Calculated properties

CuAsTe (Pnma) by G₀W₀@r²SCAN -> excited-electron lifetime at 2 eV from one-shot GW 8.9 fs, hot-electron inelastic mean free path at 2 eV calculated with G0W0 3.1 nm, hot-electron inelastic mean free path at 5 eV calculated with G0W0 1.6 nm, inelastic lifetime τ of 2 eV holes in the G0W0 approximation 6.0 fs, hole λ$_{inel}$ (2 eV, G₀W₀) 1.69 nm
Nb5Ge3 (I4/mcm) by r2SCAN meta-GGA -> G 102 GPa, elastic modulus 260 GPa
orthorhombic KAg$_3$Al$_2$ (Cmcm, #63), (530) facet by r2SCAN meta-GGA -> surface energy σ 0.7 J m⁻²
CaSc2Au3 (P4/mmm) by r2SCAN meta-GGA -> mass density 9.65 g/cm^3, signed distance to the hull of all other phases (positive above) 7 meV per atom, cohesive energy (E$_{coh}$) 4.25 eV per atom, electronic DOS g(E$_F$) 0.60 per eV per atom
monoclinic ZnAuGaS$_3$ (Cm, #8), (112) facet by r²SCAN+rVV10 -> surface energy σ 0.5 J m⁻²
stannite Cu2ZnGeS4 (I-42m) by perturbation theory (r²SCAN) -> optical dielectric constant (AMSET input) 8.1
Bi2GeTe4 (R-3m) by r2SCAN meta-GGA -> r2SCAN high-frequency relative permittivity 29.39
orthorhombic W$_2$CoB$_2$ (Immm, #71), (121) facet, spin-restricted by r2SCAN meta-GGA -> WF 4.7 eV
SrVTeO6 (P312) by HSE06 hybrid DFT (remark: without scattering by spins) -> aa component of the lattice thermal conductivity tensor at 300 K (phonon Boltzmann equation, DFT-HSE06) 3.91 W m⁻¹ K⁻¹, κ$_{lat}$ along the b axis at 300 K from the phonon Boltzmann equation in HSE06 3.91 W m⁻¹ K⁻¹, κ$_L$ along c at 300 K (HSE06, phonon BTE) 2.53 W m⁻¹ K⁻¹, direction-averaged LTC in the isotopically pure limit at 300 K (phonon BTE at the HSE06 level) 3.46 W m⁻¹ K⁻¹, HSE06 BTE lattice thermal conductivity κ$_L$ in the best-conducting direction at 300 K 3.91 W m⁻¹ K⁻¹
triclinic ordered GeSe$_{0.75}$S$_{0.25}$ (P$\bar{1}$, #2) by Boltzmann equation in r²SCAN+D4 -> wave-like tunneling fraction of the lattice thermal conductivity at 300 K from the Boltzmann transport equation with r2SCAN 3.00 %, average κ$_L$ at 300 K (BTE, r2SCAN) 3.88 W m⁻¹ K⁻¹, r2SCAN+vdW average phonon linewidth-to-frequency ratio at 300 K 1.0 %, lowest directional κ$_L$ at 300 K (r2SCAN, phonon BTE) 1.37 W m⁻¹ K⁻¹, maximum-to-minimum directional phonon thermal conductivity ratio at 300 K from vdW-corrected r²SCAN 5.14
C15 HfCo$_2$ by r²SCAN+DMFT at 600 K with a fixed double counting -> change in resistivity ρ on lowering the assumed scattering rate from Γ to Γ/10 81 %
orthorhombic indium monosulfide (Pnnm, #58) by r2SCAN meta-GGA -> mass density 4.91 g/cm^3, signed distance to the hull of all other phases (positive above) -37 meV per atom, cohesive energy (E$_{coh}$) 3.38 eV per atom; vs observed: density 5.18 g/cm³
Ta4C2N (R-3m) by r2SCAN meta-GGA -> G 168 GPa, elastic modulus 423 GPa
Hf2TaMn3 (P63/mmc), (21-30) surface by r2SCAN meta-GGA -> WF 3.9 eV
tetragonal ordered Mg$_{0.25}$Hg$_{0.25}$Cd$_{0.5}$S (I$\bar{4}$2m, #121) by r2SCAN meta-GGA -> lattice thermal conductivity along the a axis at 300 K from the Boltzmann transport equation with r2SCAN 2.50 W m⁻¹ K⁻¹, r2SCAN lattice thermal conductivity κ$_L$ in the b direction at 300 K from the phonon Boltzmann equation 2.50 W m⁻¹ K⁻¹, κ$_{ph}$ ∥ c (300 K, BTE, r2SCAN) 1.97 W m⁻¹ K⁻¹, r2SCAN BTE mean free path Λ$_{50}$ at 50% thermal conductivity accumulation at 300 K 63.6 nm, average lattice thermal conductivity κ$_L$ at 300 K without isotope scattering (Boltzmann transport equation, r2SCAN) 2.36 W m⁻¹ K⁻¹, four-phonon contribution to the total scattering rate of heat-carrying phonons at 300 K (BTE, r2SCAN) 31.6 %
rhombohedral Ta$_8$Ir (R$\bar{3}$, #148), spin-orbit: if heavy by the Boltzmann equation for a metal (r²SCAN, scaled by Ziman's formula, with PBEsol's spin-orbit correction) -> electrical resistivity due to phonon scattering at 77 K in the Ziman approximation, using r2SCAN with any correction for spin-orbit interaction 4.02 μΩ-cm
triclinic BGGSe (P1, #1), (110) facet by r2SCAN meta-GGA -> surface energy σ 0.4 J m⁻²
trigonal Sc$_4$In$_2$O$_9$ (P$\bar{3}$c1, #165) by Meep, on r²SCAN with the gap of HSE06 -> metalens zone efficiency at 532 nm 28 %
RuAs4 (C2221) by r2SCAN meta-GGA -> bulk modulus B 120 GPa
monoclinic Ag$_2$PbCdTe$_3$S (Cm, #8), (010) facet by r²SCAN+rVV10 -> WF 4.8 eV
K2ZnO2 (Ibam) by r2SCAN meta-GGA -> calculated smallest direct band-gap energy E$_g$,dir 2.67 eV
cubic Ti$_3$Cu$_2$O (P4$_1$32, #213) by r²SCAN+rVV10, with independent particles -> imaginary refractive index k of the film at 193 nm 1.85, film refractive index at 193 nm 1.08
tetragonal Mg$_2$CoIr$_5$B$_2$ (P4/mbm, #127) by r2SCAN meta-GGA -> maximum local magnetic moment 2.30 μ_B, μ_0M_s 0.00 T, magnitude of the spin polarization at the Fermi level 0.00 %, ferromagnetic stabilization energy relative to the lowest competing magnetic order -22 meV per magnetic atom
monoclinic Ba$_2$VCl$_6$ (P2$_1$/c, #14) by r2SCAN meta-GGA -> calculated band-gap energy 2.7 eV